First-principles data

With PET-MAD-S 1.6 (machine-learned potential), we obtain for Sr₃MoS₆ (No. 14) a lowest optical phonon at the zone centre (negative if imaginary) of -66.21 cm⁻¹.

With SevenNet-0 (machine-learned potential), we obtain for Sr₂CdH₆ (No. 164) a lowest optical phonon at the zone centre (negative if imaginary) of 60.07 cm⁻¹.

Calculations on TaIr₆Ni₂ (No. 12) with MACE-MPA-0 (machine-learned potential) yield a lowest optical phonon at the zone centre (negative if imaginary) of 77.16 cm⁻¹.

Calculations on uranyl chloride (UO₂Cl₂) (No. 166) with SevenNet-l3i5+D3(BJ) (machine-learned potential) yield a lowest optical phonon at the zone centre (negative if imaginary) of 143.0 cm⁻¹.

Calculations on Al₂Fe₃Ge (No. 166) with PET-OMat-S (machine-learned potential) (remark: not the ground state) yield a lowest optical phonon at the zone centre (negative if imaginary) of 104.3 cm⁻¹.

Calculations on Hf₃Ni₄ (No. 139) with MACE-MPA-0 (machine-learned potential) yield a lowest optical phonon at the zone centre (negative if imaginary) of 56.53 cm⁻¹.

Calculations on FeRhPt4 (Amm2) with PET-OMat-S (machine-learned potential) yield a lowest optical phonon at the zone centre (negative if imaginary) of 77.77 cm⁻¹.

With PET-MAD-S 1.6 (machine-learned potential), we obtain for ordered Sn₀.₅Ge₁.₅Pb₃ (No. 44) a lowest optical phonon at the zone centre (negative if imaginary) of 17.29 cm⁻¹.

Calculations on Zr3As4 (I-43d) with SevenNet-l3i5 (machine-learned potential) yield a lowest optical phonon at the zone centre (negative if imaginary) of 56.37 cm⁻¹.

With GGA-PBEsol, we obtain for Ag7Ga (Fmmm) a lowest optical phonon at the zone centre (negative if imaginary) of 57.54 cm⁻¹.

Calculations on MgCdZn₂Te₄ (No. 38) with PET-MAD-S 1.6 (machine-learned potential) yield a lowest optical phonon at the zone centre (negative if imaginary) of 37.95 cm⁻¹.

With GGA-PBEsol, we obtain for W₃TiC₂Ge₂ (No. 156) a lowest optical phonon at the zone centre (negative if imaginary) of 70.44 cm⁻¹.

With GGA-PBEsol, we obtain for Na₂Ge₂Se₅ (No. 14) a lowest optical phonon at the zone centre (negative if imaginary) of 15.73 cm⁻¹.

With r²SCAN, we obtain for RbNaIrF₆ (No. 149) a lowest optical phonon at the zone centre (negative if imaginary) of 47.20 cm⁻¹.

With PET-OMat-S (machine-learned potential), we obtain for Nb3V3RhGa (R3) a lowest optical phonon at the zone centre (negative if imaginary) of 125.9 cm⁻¹.

With DFT-LDA, we obtain for Fe₂PtAlC (No. 123) (remark: doubtful) a lowest optical phonon at the zone centre (negative if imaginary) of 60.19 cm⁻¹.